We ran HSE06 on Ca2OsH6 (Fm-3m) and found that its theoretical lowest direct bandgap is 4.077 eV.
When Ga2InN3 (P63mc) is calculated with HSE06, the theoretical lowest direct bandgap is 1.559 eV.